DFT results

When NbTaAsP (Pmm2, orthorhombic) (-2% biaxial strain in the (001) plane) is calculated with DFT (PBEsol), the softest optical mode frequency at q = 0 (negative if unstable) is 68.80 cm⁻¹. We ran HSE06 hybrid DFT on Ge2SiC (P3m1, trigonal) and found that its softest optical mode frequency at q = 0 (negative if unstable) is 59.31 cm⁻¹. When PtSnS2Se2 (Imm2, orthorhombic) is calculated with PET-OMat-S (machine-learned potential), the softest optical mode frequency at q = 0 (negative if unstable) is 61.61 cm⁻¹, the directionally averaged lattice thermal conductivity κ_L at 300 K is 9.862 W m-1 K-1 and the directionally averaged lattice thermal conductivity at 300 K without isotope scattering is 10.09 W m-1 K-1. When ZrSi2C3 (Imm2) is calculated with DFT (PBEsol), the softest optical mode frequency at q = 0 (negative if unstable) is 167.2 cm⁻¹, the directionally averaged lattice thermal conductivity κ_L at 300 K is 32.66 W m-1 K-1 and the directionally averaged lattice thermal conductivity at 300 K without isotope scattering is 34.87 W m-1 K-1. We ran DFT (PBEsol) on intermetallic Pt2PdGa (P4/mmm, tetragonal) and found that its softest optical mode frequency at q = 0 (negative if unstable) is 69.28 cm⁻¹, its 300 K lattice-scattering resistivity in the basal plane is 4.470 μΩ cm, its phonon resistivity ρ_ph parallel to c at T = 300 K is 6.961 μΩ cm, its λ_ep is 0.189 and its electron mean free path λ (300 K) is 17.55 nm. We ran PET-OMat-S (machine-learned potential) on Lu2PtAg (P4/mmm) and found that its softest optical mode frequency at q = 0 (negative if unstable) is 68.58 cm⁻¹. When the strontium gold indium germanide SrAuIn2Ge (I4mm, tetragonal) (+1% uniaxial strain along [110], other dimensions held) is calculated with DFT (PBEsol), the softest optical mode frequency at q = 0 (negative if unstable) is 51.56 cm⁻¹. When AgIO3 (silver iodate) (R3m, rhombohedral) is calculated with DFT (PBEsol), the softest optical mode frequency at q = 0 (negative if unstable) is -68.77 cm⁻¹, the relative permittivity ε_r (electronic contribution, averaged over directions) is 4.938, the direction-averaged n(0) is 2.222 and the birefringence (n_e − n_o) is -0.204.